With HSE06+BSE, we obtain for orthorhombic N2 O1 Ti2 [Cmc2_1] a refractive index at 589 nm including excitonic effects of 2.622.